Task: estimate the LAK on r2SCAN geometries result for an In atom (bonded to 6 O at 2.09 to 2.33 Å) in amorphous In-Ga-O with In:Ga = 1:1 (defect-free, melt-quenched sample 5) (remark: such values missed their lab check, which had only other elements; a learned potential made the glass).
Answer: quadrupole coupling C_Q of ¹¹⁵In 176 MHz

Task: estimate the LAK on r2SCAN geometries result for an In atom (bonded to 6 O; to 5 O without the defect; 3.17 Å from the defect) at an O vacancy holding one H (charge -1; as H on metal; the missing O was bonded to 1 In and 2 Ga; nearest metals In at 1.7 Å, Ga at 1.9 Å, Ga at 1.9 Å, Ga at 3.2 Å and Ga at 3.6 Å) in amorphous In-Ga-Zn oxide (In:Ga:Zn = 1:4:1) (remark: such values missed their lab check, which had only other elements; a learned potential made the glass; metals trap two of the electrons, and in HSE06 such forms are almost never as stable as charge +1).
Answer: quadrupole coupling C_Q of ¹¹⁵In -113 MHz

Task: estimate the HSE06 on r2SCAN geometries result for an In atom (bonded to 5 O; 3.65 Å from the defect) at an O vacancy with one H 2.3 Å away (charge -1; as H on metal; the missing O was bonded to 1 In and 2 Ga; the metals nearest to the vacant site are Ga at 1.7 Å, In at 1.7 Å, Ga at 2.2 Å, Zn at 3.2 Å and In at 3.2 Å) in amorphous In-Ga-Zn oxide (In:Ga:Zn = 2:1:1) (remark: such values missed their lab check, which had only other elements; a learned potential made the glass; it may ionize in a larger cell; metals trap two of the electrons, and in HSE06 such forms are almost never as stable as charge +1).
Answer: quadrupole coupling C_Q of ¹¹⁵In -363 MHz

Task: estimate the LAK on r2SCAN geometries result for an In atom (bonded to 5 O at 2.10 to 2.21 Å) in amorphous In₂O₃ (a-In₂O₃) (defect-free, melt-quenched sample 7) (remark: such values missed their lab check, which had only other elements; a learned potential made the glass).
Answer: quadrupole coupling C_Q of ¹¹⁵In -150 MHz

Q: What does LAK on r2SCAN geometries give for an In atom (bonded to 5 O; 3.81 Å from the defect) at interstitial H (charge +1; as a hydroxyl; nearest metals In at 2.6 Å, Ga at 2.6 Å, In at 2.7 Å, In at 2.8 Å and In at 3.5 Å) in amorphous In-Ga-O with In:Ga = 2:1 (remark: such values missed their lab check, which had only other elements; a learned potential made the glass)?
A: The quadrupole coupling C_Q of ¹¹⁵In is -330 MHz.

Task: estimate the LAK on r2SCAN geometries result for an In atom (bonded to 6 O; 3.90 Å from the defect) at an O vacancy holding one H (charge -1; as H on metal; the missing O was bonded to 2 In and 2 Zn; nearest metals Zn at 2.1 Å, Zn at 2.2 Å, In at 2.5 Å, In at 2.5 Å and In at 3.2 Å) in amorphous In-Zn-O with In:Zn = 2:1 (remark: such values missed their lab check, which had only other elements; a learned potential made the glass; the structure isn't a minimum in HSE06; it may ionize in a larger cell; metals trap two of the electrons, and in HSE06 such forms are almost never as stable as charge +1; includes a lasting rearrangement of the glass).
Answer: quadrupole coupling C_Q of ¹¹⁵In 183 MHz

Q: What does r2SCAN give for an In atom (bonded to 6 O; 3.99 Å from the defect) at an O vacancy holding one H (charge -1; as H on metal; the missing O was bonded to 1 In and 2 Ga; nearest metals Ga at 1.6 Å, In at 1.7 Å, Ga at 2.1 Å, In at 3.5 Å and In at 3.6 Å) in a-In–Ga–Zn–O with cation ratio In:Ga:Zn = 4:1:1 (remark: such values missed their lab check, which had only other elements; a learned potential made the glass; it may ionize in a larger cell; metals trap two of the electrons, and in HSE06 such forms are almost never as stable as charge +1; the sign means little, as η is near 1)?
A: The quadrupole coupling C_Q of ¹¹⁵In is -205 MHz and the field-gradient asymmetry η is 0.90.

Q: What does LAK on r2SCAN geometries give for an In atom (bonded to 6 O; 3.47 Å from the defect) at interstitial H (charge -1; as H on metal; nearest metals In at 1.8 Å, Ga at 2.4 Å, Ga at 2.9 Å, In at 2.9 Å and Zn at 3.0 Å) in a-In–Ga–Zn–O with cation ratio In:Ga:Zn = 3:2:1 (remark: such values missed their lab check, which had only other elements; a learned potential made the glass; usually not the lowest form at this charge)?
A: The quadrupole coupling C_Q of ¹¹⁵In is -159 MHz.

Task: estimate the HSE06 on r2SCAN geometries result for an In atom (bonded to 5 O; to 6 O without the defect; 3.47 Å from the defect) at interstitial H (charge -1; as a hydroxyl; nearest metals Ga at 2.3 Å, Ga at 2.5 Å, Ga at 2.5 Å, Ga at 2.6 Å and In at 3.0 Å) in amorphous In-Ga oxide (In:Ga = 1:2) (remark: such values missed their lab check, which had only other elements; a learned potential made the glass; metals trap two of the electrons, and in HSE06 such forms are almost never as stable as charge +1; includes a lasting rearrangement of the glass).
Answer: quadrupole coupling C_Q of ¹¹⁵In -127 MHz

Task: estimate the LAK on r2SCAN geometries result for an In atom (bonded to 5 O; 3.87 Å from the defect) at an O vacancy holding one H (charge -1; as H on metal; the missing O was bonded to 1 In, 1 Ga and 1 Zn; nearest metals Zn at 1.7 Å, In at 2.0 Å, Ga at 2.6 Å, Ga at 3.4 Å and Ga at 3.6 Å) in a-InGaZnO₄ cooled at a rate of 3 × 10¹² K/s (remark: such values missed their lab check, which had only other elements; a learned potential made the glass; metals trap two of the electrons, and in HSE06 such forms are almost never as stable as charge +1).
Answer: quadrupole coupling C_Q of ¹¹⁵In 174 MHz

Q: What does HSE06 on r2SCAN geometries give for an In atom (bonded to 5 O; to 6 O without the defect; 3.63 Å from the defect) at an O vacancy holding one H (charge +1; as H on metal; the missing O was bonded to 1 In and 3 Zn; nearest metals Zn at 2.0 Å, In at 2.2 Å, Zn at 2.3 Å, In at 3.0 Å and Zn at 3.1 Å) in amorphous In-Zn-O with In:Zn = 1:1 (remark: such values missed their lab check, which had only other elements; a learned potential made the glass; includes a lasting rearrangement of the glass)?
A: The quadrupole coupling C_Q of ¹¹⁵In is 376 MHz.

Task: estimate the HSE06 on r2SCAN geometries result for an In atom (bonded to 6 O and 1 H; to 6 O without the defect; 1.98 Å from the defect) at interstitial H (charge -1; as H on metal; nearest metals In at 1.9 Å, In at 2.0 Å, In at 2.9 Å, Zn at 3.1 Å and Zn at 3.4 Å) in amorphous In-Zn oxide (In:Zn = 5:1) (remark: such values missed their lab check, which had only other elements; a learned potential made the glass; usually not the lowest form at this charge).
Answer: quadrupole coupling C_Q of ¹¹⁵In -175 MHz

Q: What does r2SCAN give for an In atom (with a share of the trapped electrons; neighbours O at 2.14, 2.19 and 2.22 Å; nearest metal In at 2.86 Å; 1.79 Å from the defect) at an O vacancy (charge 0; the missing O was bonded to 3 In and 1 Zn; nearest metals In at 1.8 Å, In at 2.0 Å, Zn at 2.5 Å, In at 2.7 Å and In at 3.5 Å) in amorphous In-Zn-O with In:Zn = 1:3 (remark: such values missed their lab check, which had only other elements; a learned potential made the glass; it may ionize in a larger cell)?
A: The quadrupole coupling C_Q of ¹¹⁵In is -282 MHz and the field-gradient asymmetry η is 0.66.

Task: estimate the r2SCAN result for an In atom (neighbours O at 2.11, 2.15, 2.18, 2.21 and 2.36 Å; H at 1.84 Å; nearest metal Ga at 3.14 Å; 1.84 Å from the defect) at an O vacancy with one H 3.6 Å away (charge -1; as H on metal; the missing O was bonded to 3 In; the metals nearest to the vacant site are Ga at 1.7 Å, In at 1.7 Å, In at 2.3 Å, In at 3.1 Å and In at 3.1 Å) in amorphous In-Ga-Zn oxide (In:Ga:Zn = 3:1:1) (remark: such values missed their lab check, which had only other elements; a learned potential made the glass; it may ionize in a larger cell; metals trap two of the electrons, and in HSE06 such forms are almost never as stable as charge +1).
Answer: quadrupole coupling C_Q of ¹¹⁵In 263 MHz and field-gradient asymmetry η 0.82

Q: What does HSE06 on r2SCAN geometries give for an In atom (bonded to 5 O; 2.90 Å from the defect) at an O vacancy with one H 2.9 Å away (charge -1; as H on metal; the missing O was bonded to 1 In and 3 Zn; the metals nearest to the vacant site are Zn at 1.5 Å, Zn at 1.6 Å, Zn at 1.9 Å, In at 2.7 Å and In at 2.9 Å) in amorphous In-Zn-O with In:Zn = 1:2 (remark: such values missed their lab check, which had only other elements; a learned potential made the glass; metals trap two of the electrons, and in HSE06 such forms are almost never as stable as charge +1)?
A: The quadrupole coupling C_Q of ¹¹⁵In is 190 MHz.

Q: What does r2SCAN with semicore states give for an In atom (bonded to 5 O at 2.06 to 2.17 Å) in a-In–Ga–Zn–O with cation ratio In:Ga:Zn = 10:1:1 (defect-free, melt-quenched sample 7) (remark: such values missed their lab check, which had only other elements; a learned potential made the glass)?
A: The quadrupole coupling C_Q of ¹¹⁵In is 333 MHz.

Task: estimate the r2SCAN result for an In atom (bonded to 6 O; 2.64 Å from the defect) at interstitial H (charge +1; as a hydroxyl; nearest metals In at 2.5 Å, Ga at 2.5 Å, In at 2.6 Å, In at 2.7 Å and Zn at 2.8 Å) in a-In–Ga–Zn–O with cation ratio In:Ga:Zn = 3:1:2 (remark: such values missed their lab check, which had only other elements; a learned potential made the glass).
Answer: quadrupole coupling C_Q of ¹¹⁵In -299 MHz and field-gradient asymmetry η 0.44

Task: estimate the r2SCAN with semicore states result for an In atom (bonded to 6 O at 2.05 to 2.42 Å) in amorphous In-Ga-Zn oxide (In:Ga:Zn = 2:1:2) (defect-free, quenched sample 7) (remark: such values missed their lab check, which had only other elements; a learned potential made the glass).
Answer: quadrupole coupling C_Q of ¹¹⁵In -170 MHz

Q: What does LAK on r2SCAN geometries give for an In atom (bonded to 5 O; 2.72 Å from the defect) at interstitial H (charge +1; as a hydroxyl; nearest metals In at 2.6 Å, Ga at 2.6 Å, In at 2.7 Å, In at 3.1 Å and In at 3.2 Å) in a-In–Ga–Zn–O with cation ratio In:Ga:Zn = 2:1:3 (remark: such values missed their lab check, which had only other elements; a learned potential made the glass; includes a lasting rearrangement of the glass)?
A: The quadrupole coupling C_Q of ¹¹⁵In is -146 MHz.

Q: What does r2SCAN with semicore states give for an In atom (bonded to 6 O at 2.14 to 2.21 Å) in a-In–Ga–Zn–O with cation ratio In:Ga:Zn = 2:3:1 (defect-free, melt-quenched sample 7) (remark: such values missed their lab check, which had only other elements; a learned potential made the glass)?
A: The quadrupole coupling C_Q of ¹¹⁵In is 102 MHz.

Q: What does LAK on r2SCAN geometries give for an In atom (with a share of the trapped electrons; neighbours O at 2.15, 2.19, 2.23, 2.25 and 2.51 Å; nearest metal Ga at 2.87 Å; 5.15 Å from the defect) at interstitial H (charge -1; as a hydroxyl; nearest metals In at 2.4 Å, In at 2.6 Å, In at 2.8 Å, In at 2.8 Å and In at 3.5 Å) in amorphous In-Ga-O with In:Ga = 3:1 (remark: such values missed their lab check, which had only other elements; a learned potential made the glass; it may ionize in a larger cell; metals trap two of the electrons, and in HSE06 such forms are almost never as stable as charge +1; includes a lasting rearrangement of the glass)?
A: The quadrupole coupling C_Q of ¹¹⁵In is -229 MHz and the field-gradient asymmetry η is 0.77.

Q: What does r2SCAN give for an In atom (bonded to 5 O; 3.42 Å from the defect) at two interstitial H from a split H2 (charge 0; as one H on metal and a hydroxyl; the metals nearest to either H are Zn at 1.7 Å, Zn at 2.0 Å, In at 2.5 Å, In at 2.6 Å and In at 2.6 Å) in a-In–Ga–Zn–O with cation ratio In:Ga:Zn = 5:1:3 (remark: such values missed their lab check, which had only other elements; a learned potential made the glass)?
A: The quadrupole coupling C_Q of ¹¹⁵In is -334 MHz and the field-gradient asymmetry η is 0.66.

Task: estimate the LAK on r2SCAN geometries result for an In atom (bonded to 5 O; 3.83 Å from the defect) at interstitial H (charge -1; as a hydroxyl; nearest metals Zn at 2.4 Å, In at 2.7 Å, In at 2.8 Å, In at 2.8 Å and Ga at 3.4 Å) in amorphous In-Ga-Zn oxide (In:Ga:Zn = 4:2:3) (remark: such values missed their lab check, which had only other elements; a learned potential made the glass; it may ionize in a larger cell; metals trap two of the electrons, and in HSE06 such forms are almost never as stable as charge +1; includes a lasting rearrangement of the glass).
Answer: quadrupole coupling C_Q of ¹¹⁵In 167 MHz

Task: estimate the HSE06 on r2SCAN geometries result for an In atom (bonded to 5 O; 2.85 Å from the defect) at an O vacancy holding one H (charge -1; as H on metal; the missing O was bonded to 3 In and 1 Ga; nearest metals In at 2.2 Å, In at 2.6 Å, Ga at 2.7 Å, In at 2.8 Å and In at 3.3 Å) in a-In–Ga–Zn–O with cation ratio In:Ga:Zn = 5:1:6 (remark: such values missed their lab check, which had only other elements; a learned potential made the glass; it may ionize in a larger cell; metals trap two of the electrons, and in HSE06 such forms are almost never as stable as charge +1).
Answer: quadrupole coupling C_Q of ¹¹⁵In 158 MHz